First-principles data

[PBE] CaMgSi (F-43m): ρ = 2.002 g cm⁻³, avg. NN distance r_NN = 2.920 angstrom, Mg–neighbour distance averaged over the 4 closest atoms = 2.920 angstrom, Ca–neighbour distance averaged over the 4 closest atoms = 2.920 angstrom
[PBEsol] Ga5PAs2Sb2 (R3m): a = 4.102 angstrom, c lattice constant = 50.28 angstrom, ρ = 5.255 g cm⁻³, avg. NN distance r_NN = 2.464 angstrom, minimum nearest-neighbour distance = 2.348 angstrom
[PBEsol] yttrium niobium oxide YNbO4 (P2/c), neutral missing Y atom, 24-atom cell: average outward movement of the atoms coordinating the defect site = 0.166 angstrom, maximum host-atom displacement = 0.322 angstrom
[RPBE] Ag-Cu-Sn compound Ag2CuSn (P21/m), (010) face, 6.9 Å film: electron work function = 4.15 eV